Calculated properties

ordered MoS0.5Te1.5 (P-6m2), point defect Nb_{Mo} (site 1 of 3), 1 of 12 replaced
functional: vdW-DF
remark: doubtful
net spin moment of the cell: 0.119 μB
largest spin moment on one atom: 0.041 μB

pyrochlore-type In2Si2O7, point defect Cr_{Si}, 1 of 8 replaced
functional: TASK
net spin moment of the cell: 2 μB
largest spin moment on one atom: 2.152 μB

Na5H4F (R-3m), neutral point defect V_{H} (site 2 of 2), 40-atom supercell
functional: DFT-PBEsol
net spin moment of the cell: 1 μB
largest spin moment on one atom: 0.019 μB

Ruddlesden-Popper Ba2SnO4 (I4/mmm), Cu substituting for Sn, 1 in 5
functional: PBEsol+U
net spin moment of the cell: 1 μB
largest spin moment on one atom: 0.425 μB

BaLaNO (Pmc21), neutral point defect F_{i}, 32-atom supercell
functional: TM
remark: doubtful: the moment doesn't fit the electron count, so bands are partly filled on this k-mesh
net spin moment of the cell: 0.780 μB
largest spin moment on one atom: 0.068 μB

ordered Hf0.75Zr0.25O2 (Pm), point defect N_{O} (site 2 of 8), 1 of 16 replaced
functional: DFT-r2SCAN
net spin moment of the cell: 1 μB
largest spin moment on one atom: 0.720 μB

MgCd2Te3 (P3m1), Bi substituting for Te (site 3 of 6), 1 in 18
functional: BLYP+D3
remark: doubtful: the moment doesn't fit the electron count, so bands are partly filled on this k-mesh
net spin moment of the cell: 0.511 μB
largest spin moment on one atom: 0.187 μB

Si (C2/m), point defect Al_{Si} (site 1 of 4), dopant: Al, 2.08%
functional: WC
remark: doubtful
net spin moment of the cell: 0.190 μB
largest spin moment on one atom: 0.015 μB

CrHfCN (Cm), Fe substituting for Cr, 1 in 8
functional: N12
remark: doubtful: the moment doesn't fit the electron count, so bands are partly filled on this k-mesh
net spin moment of the cell: 2.587 μB
largest spin moment on one atom: 2.105 μB

SrAl4O7 (strontium aluminum oxide) (C2/c), point defect Pb_{Al} (site 1 of 2), 1 of 16 replaced
functional: DFT-PBEsol
net spin moment of the cell: 1 μB
largest spin moment on one atom: 0.229 μB

ordered Mg0.125Cd0.5Zn0.375S (Cm), point defect Cu_{Cd} (site 3 of 4), dopant: Cu, 12.5%
functional: DFT-r2SCAN
remark: doubtful: the moment doesn't fit the electron count, so bands are partly filled on this k-mesh
net spin moment of the cell: 0.778 μB
largest spin moment on one atom: 0.323 μB

IrCo6Pt intermetallic (P-6m2), neutral point defect N_{i}, 24-atom supercell
functional: HSEsol
remark: doubtful: the cells may be in different spin or electronic states, so their differences needn't come from the stated change
net spin moment of the cell: 40.26 μB